Computed values

* Sr3Al2O6 (tristrontium aluminate) (space group I4/mmm, no. 139), (101) face, film 11.0 angstroms in thickness: hybrid DFT (HSE06) electron affinity 1.69 eV
* HKO (space group P21/c, no. 14), (010) face, film 5.9 angstroms in thickness: hybrid DFT (HSE06) surface energy 0.33 J/m²
* Co2Ir2Ru, slab model of the (0001) surface, film thickness ~10 Å, plane indexed on the ordered lattice, Cu replacing the outermost Ir atoms: DFT-PBEsol (remark: doubtful) net magnetic moment 0.46 μB per atom
* H2KNiO5P (space group Pmn21, no. 31), (100) face, film 5.5 angstroms in thickness: HISS ionization potential 7.27 eV